Simulation summary

We ran GGA-PBEsol on MoGeSi(010) (Fdd2) (d_slab = 8.8 Å) and found that its surface energy γ is 1.72 J m⁻².
We ran DFT-LDA on the (100) surface of ZrO2 (P42/nmc) (10.8 Å film) (remark: doubtful: it includes the strain energy of another functional's geometry) and found that its surface energy γ is 1.43 J m⁻². Experimentally, ZrO2 (tetragonal, P42/nmc) has a mean surface energy of 0.9 J/m² (powder, nanostructure, surface enthalpy, nanocrystalline, area from XRD crystallite size, oxide melt solution calorimetry).